Calculations on magnesium niobium molybdenum oxide (Mg$_2$NbMoO$_6$) (R3, rhombohedral) with r2SCAN+U yield a vibrational free energy (50 K) of 69 meV/atom, a vibrational free energy (100 K) of 69 meV/atom, a vibrational free energy (200 K) of 62 meV/atom, a vibrational free energy (298 K) of 48 meV/atom, a vibrational free energy (600 K) of -29 meV/atom and a vibrational free energy (1000 K) of -187 meV/atom. Calculations on Na$_2$CoH$_2$P$_2$O$_6$ (P2$_1$2$_1$2$_1$, orthorhombic) with r2SCAN+U and HSE06 yield an elastic constant (C44) of 30.5 GPa, an elastic constant (C55) of 21.3 GPa and an elastic constant (C66) of 33.6 GPa. With r2SCAN, we obtain for the Sc 2p core level of scandium silicide (Sc$_5$Si$_3$) (P6$_3$/mcm, hexagonal) (reference: scandium, in space group 194) a binding energy from the Fermi level of 398.42 eV, a binding energy shift of 0.12 eV, an initial state part of the shift of -0.05 eV and a screening part of the shift of 0.17 eV. Calculations on hole transport in barium bismuth oxide (Ba$_8$Bi$_4$O$_{17}$) (P1, triclinic) with HSE06 + spin-orbit coupling yield a Seebeck coefficient at 300 K (doping 1e+18 per cm³) of 483 μV/K, a Seebeck coefficient at 300 K (doping 1e+19 per cm³) of 284 μV/K and a Seebeck coefficient at 300 K (doping 1e+20 per cm³) of 92 μV/K. With r2SCAN + spin-orbit coupling, we obtain for PtGeSe3 (C2/m) (remark: The undoped crystal's own electrons and holes change the coefficient by 10 μV/K or more up to 10¹⁸ per cm³ at 900 K, and the second set's often at heavier doping and lower temperature too. Those values hang on the gap, and on giving electrons and holes the same relaxation time. r2SCAN usually makes a gap too narrow. HSE06 gives these bands a gap of 1.34 eV) a undoped carriers of each sign (600 K) of 1.5e+16 per cm³ and a undoped carriers of each sign (900 K) of 4.2e+17 per cm³. With r2SCAN+rVV10 and r2SCAN, we obtain for SnCdAg$_2$SeS$_3$ (Cm, monoclinic) a strongest infrared line of 323 cm-1, a strongest infrared line's intensity of 329 km/mol, a total infrared intensity of 1770 km/mol and a highest polar longitudinal frequency of 353 cm-1. Calculations on wurtzite-stannite MnCu$_2$SiSe$_4$ with r2SCAN yield a nearest neighbours (Si–Se) of 2.29 Å, a nearest neighbours (Cu–Se) of 2.40 Å and a nearest neighbours (Mn–Se) of 2.52 Å. With r2SCAN+rVV10, we obtain for GaGeSe (R$\bar{3}$m, rhombohedral) a rms displacement along one axis at 0 K (Ga) of 0.045 Å, a rms displacement along one axis at 0 K (Ge) of 0.043 Å and a rms displacement along one axis at 0 K (Se) of 0.044 Å.